AgGa(SO4)2 (space group C2/m), (101) surface | r2SCAN | E_surf: 0.39 J/m2
copper indium telluride (CuIn5Te8) (space group C2), (021)-oriented surface | r²SCAN+rVV10 (remark: may be polar) | E_surf: 0.52 J/m2